DFT results

formula, space group, system, theory, longest distance from Al to its first shell of neighbours [Å], strain normal to the (001) plane [%]
In3Ga2AlP6, Cm, +2.25% biaxial strain in the (001) plane, DFT (LDA), 2.437, -2.187